Computed values

SiHI3 adsorbed on Co/Si-terminated CoSi(100) was studied in r2SCAN+rVV10//rev-vdW-DF2 (remark: the same calculation in rev-vdW-DF2 missed its lab check; an adsorbate has partly split; some starts fell apart, so it may be short-lived; the slab's lower magnetic state isn't used), where its adsorption energy ΔE_ads (exothermic negative) equals -3.02 eV and its E_form (ref. HI(g), SiH₄(g), H₂(g)) equals -5.13 eV. Within r2SCAN, polar orthorhombic (Pca21) HfO₂ with Gd on 12.5% of the cation sites and compensating vacancies on 3.12% of the O sites (fully relaxed (zero stress), one Hf₂₈Gd₄O₆₂ SQS realization, single ferroelectric domain, Voigt axes 1 ∥ long lattice vector and 3 ∥ P counted from fluorite) (remark: not checked against measurements) is found to have a piezoelectric tensor element e33 of -0.78 C/m², a piezoelectric tensor element e31 of -0.72 C/m², a piezoelectric tensor element e32 of -1.10 C/m², a piezoelectric tensor element e15 of 0.06 C/m² and a piezoelectric tensor element e24 of 0.62 C/m². the gas-phase dissociation GaMe2(OtBu)⁺ → GaMe(OtBu) + CH3⁺ was studied in ωB97M-V//ωB97X-D3(BJ) (remark: not checked against measurements), where its ΔE of dissociation at 0 K equals 4.41 eV. wurtzite AlN:Zr with 6.25% cation-site substitution and 2.08% of cation sites vacant for charge compensation (film orientation (0001), -2% biaxial strain, Al₄₄Zr₃N₄₈ simulation cell, one quasi-random structure) was studied in r2SCAN+rVV10 (remark: not checked against measurements), where its clamped static relative permittivity perpendicular to the c axis equals 8.12 and its low-frequency dielectric constant for E ∥ c, clamped cell equals 11.54. The reaction HexSH → C6H13S* + H* (by S-H scission, on the surface's metal atoms; HexSH = hexanethiol) on bare TiN(100) (1.16 nm² cell) was studied in r2SCAN+rVV10 (remark: not checked against measurements), where its annealed-surface reaction energy, separated reactants to adsorbed products equals -1.74 eV. The reaction Cl* + H* → HCl(g) (recombinative desorption) at neighbouring atoms of two dimers in one row (Si-Cl and Si-H) on Si(001)-2×1 with H background coverage around the reaction site and one P surface atom at the nearest like site not bonded to that site (no hydrogen adsorbed on phosphorus, 2.36 nm^2 supercell) was studied in HSE06-D3(BJ)//r2SCAN+rVV10 (remark: r2SCAN+rVV10 missed its lab check on barriers; a lower path may exist), where its activation energy barrier (Ea) equals 2.96 eV, its backward barrier from the adsorbed products equals 0.08 eV and its overall reaction barrier, maximum energy rise from any state to a subsequent state, including product desorption equals 3.13 eV. Within harmonic transition-state theory on r2SCAN+rVV10//rev-vdW-DF2, the reaction AlHCl2* → AlHCl* + Cl* on Co(0001) (remark: the same calculation in rev-vdW-DF2 missed its lab check on barriers; a bond is so stretched that an adsorbate may be little more than its pieces; the path may not begin at the reactant's pose) is found to have a log10 of the forward rate constant in s⁻¹ at 200 °C of 12.7, a log10 of the forward rate constant in s⁻¹ at 300 °C of 12.6 and a log10 of the forward rate constant in s⁻¹ at 400 °C of 12.6. Within r2SCAN-D4/SMD//B3LYP-D4 with 12 explicit outer waters, the reaction [Cu(H₂O)₆]²⁺ + C₂H₄N₄ ⇌ [Cu(C₂H₄N₄)(H₂O)₅]²⁺ + H₂O in aqueous solution (ligand, in any protonation state: 3-amino-1,2,4-triazole) (remark: the same calculation in ωB97M-V/SMD missed its lab check; the method's mean absolute error on like measurements is 1.9 log units) is found to have a log10 of the association constant at 25 °C of 5.0. Within r2SCAN-D4//ωB97X-D3(BJ), the gas-phase dissociative ionization e⁻ + PEt3 → PEt2 + C2H5⁺ + 2 e⁻ (remark: not checked against measurements) is found to have a reaction threshold energy from thermochemistry at 0 K of 10.96 eV. Within rev-vdW-DF2//r2SCAN+rVV10, COS on Si₀.₅Ge₀.₅(100)-(2×1):H, one H on every dimer atom (intact molecule, surface coverage 0.82 nm^-2) (remark: not checked against measurements; one random arrangement of the alloy) is found to have an adsorbate binding energy Eb (more negative = stronger binding) of -0.20 eV. Substitutional N on the O site in monoclinic gallium(III) oxide (threefold-coordinated O site with two tetrahedral Ga neighbors, -1 charge state, free-carrier scattering neglected, defect concentration 1×10²⁰ cm⁻³, directionally averaged) was studied in HSE06 (partly with r2SCAN force constants) + T-matrix and Boltzmann transport (remark: the same calculation in r2SCAN missed its lab check on dopants that give free carriers), where its κL (300 K, defect mass perturbation only) equals 16.2 W m⁻¹ K⁻¹. The reaction Ru(PhEt)(Et-chd·H)* + H2 → RuH(PhEt)(Et-chd·H)* + H* (with that H on an atom that held the fragment) on SiO₂ (amorphous, 4.1 OH/nm²) with the adsorbate from O-H* + Ru(PhEt)(Et-chd) → O-Ru(PhEt)(Et-chd·H)* (in-plane cell area 1.45 nm²) was studied in rev-vdW-DF2//r2SCAN+rVV10 (remark: not checked against measurements; a product has no bond to the surface, and might desorb; one patch of a glass that a learned potential made; other bonds change too; the precursor's own reaction is doubtful; the slab has a lower form), where its reaction energy from the separated reactants to the adsorbed products equals -0.32 eV. An N atom (bonded to 2 Si and In) of gaseous (bis(trimethylsilyl)amido)diethylindium (InEt2(hmds)) (molecule in isolation) was studied in RPBE ΔSCF on r2SCAN+rVV10 geometries (remark: its lab check passed, but lacked some of these elements), where its N 1s binding energy (referenced to the vacuum level, calibrated to one measured line) equals 401.46 eV and its N 1s binding energy shift relative to N bonded to 3 H in gas-phase NH₃ equals -4.06 eV. An O atom (bonded to 1 In, 1 Ga and 1 Zn; 3.03 Å from the defect) at interstitial H (charge -1; as H on metal; nearest metals In at 1.8 Å, In at 2.3 Å, In at 2.4 Å, Zn at 2.7 Å and In at 3.4 Å) in amorphous multicomponent oxide with In, Ga and Zn cations in a mole ratio of 5:1:3 was studied in HSE06 on r2SCAN geometries (remark: such values missed their lab check; a learned potential made the glass; usually not the lowest form at this charge; includes a lasting rearrangement of the glass), where its ¹⁷O C_Q equals 4.83 MHz. Within PBE0-D3(BJ)/SMD//B3LYP-D4, the aqueous reaction with reactants NH₃ and SiCl(SiH₃)₃ and products HCl and Si(NH₂)(SiH₃)₃ (undissociated solutes at 1 mol L⁻¹ in pure water, no explicit solvent molecules) (remark: checked against only a few measurements) is found to have a Gibbs free energy of reaction at 25 °C of 58.5 kJ/mol. The reaction [C6H5S]* + Mo(CO)6 → [C6H5S]Mo(CO)5* + CO at a full inhibitor layer of benzenethiol (bound by PhSH + OH* → C6H5S* + H2O; 2.7 per nm²), less one molecule per cell, on amorphous Al2O3 with 7.2 OH per nm² (1.11 nm² cell, gas at 10 Pa) was studied in transition-state theory on optB88-vdW//r2SCAN+rVV10 (remark: not checked against measurements; one patch of a glass that a learned potential made; the slab has a lower form; with estimated vibrations), where its log10(r_net / s⁻¹) per site at 150 °C, competing reactions neglected equals -3.2, its log10(r_net / s⁻¹) per site at 250 °C, competing reactions neglected equals -2.7 and its log10(r_net / s⁻¹) per site at 350 °C, competing reactions neglected equals -2.4. The (101̄0) inversion domain boundary with the IDB* structure in indium nitride (space group P6₃mc, No. 186) (εzz = −3% (z ∥ plane normal), enthalpy at the corresponding fixed σzz) was studied in PBEsol on r2SCAN geometries (remark: not checked against measurements), where its fault energy per unit area equals 247 mJ/m². Within rev-vdW-DF2, CN adsorbed on N-precovered Ru(0001) with 3.9 N atoms per nm² (slab cell with a surface area of 1.02 nm²) (remark: this method missed its lab check on clean surfaces; the search may have missed a lower arrangement of the layer) is found to have an E_form (ref. CH₄(g), NH₃(g), H₂(g)) of 2.25 eV and a coverage-induced change in adsorption energy from the clean surface (positive if weaker) of 0.57 eV. Within PBEsol ΔSCF on r2SCAN geometries, the C-H pair (C_Si–Hᵢ) in 4H-silicon carbide (space group P6₃mc, No. 186) (4H polytype, charge -1, on the Si site with 4 C at 1.88 to 1.89 Å, atom: C with 3 Si at 1.78 Å, 1.6 Å from the defect) (remark: such values missed their lab check) is found to have a ΔEB(C 1s) relative to the same site in the perfect lattice of -2.04 eV and a C 1s binding energy minus its site-averaged value in the defect-free lattice of -2.06 eV. Within dielectric-dependent range-separated hybrid r2SCAN, carbon atom replacing selenium in a free-standing 2H-MoSe₂ monolayer (remark: such values missed their lab check) is found to have an acceptor ionization energy (0/-) of 1.58 eV, a trap depth Ec − Et (0/-) of 0.86 eV and an absolute (0/-1) transition level (vacuum level = 0) of -4.41 eV. Within r2SCAN+rVV10, ZrO₂:Sr (3.12 cat%) in the monoclinic P21/c phase with compensating V_O on 1.56% of sites (in-plane cell vectors of the polar phase's (111) plane scaled by +2% biaxial strain, own orientation of lowest energy, one special quasi-random Zr₃₁SrO₆₃ cell) (remark: not checked against measurements) is found to have a pseudocubic short-axis length of 4.986 Å, a second-longest pseudocubic lattice parameter of 5.151 Å and a maximum pseudocubic lattice parameter of 5.349 Å. HfCl₄ on am-HfO₂ with a surface OH concentration of 6.7×10¹⁴ cm⁻² (intact molecule, surface coverage 0.84 nm^-2) was studied in ωB97M-V//r2SCAN+rVV10 (remark: not checked against measurements; one small patch, and a learned potential made the glass), where its adsorbate binding energy Eb (more negative = stronger binding) equals -3.01 eV. A surface Zn atom (bonded to 4 O; 2.6 Å below the adsorbate-free surface's top heavy atom) beside the adsorbed product of the step O-ZrCl3* + H2O → O-ZrCl2(OH)* + HCl (earlier: ZrCl4 binds at O-H and loses Cl as HCl) on a-InGaZnO₄ (6.9 OH/nm²) (coverage 0.86 × 10¹⁴ cm⁻²) was studied in r2SCAN+rVV10 (remark: one small patch, and a learned potential made the glass; the surface is metastable, as it has a lower form; the product may have lower forms), where its length of the shortest zinc–oxygen bond equals 1.87 Å and its d_max(Zn–O) equals 2.02 Å. a single antimony atom substituted into the rhodium lattice 4.3 Å beneath the (111) face was studied in r2SCAN+rVV10 on rescaled rev-vdW-DF2 geometries (remark: the same calculation in rev-vdW-DF2 missed its lab check on pure metals; the slab may have a lower magnetic state), where its substitution energy of Sb for Rh (Sb referenced to gas-phase SbH₃ minus 3/2 H₂, Rh to solid Rh) equals -1.77 eV.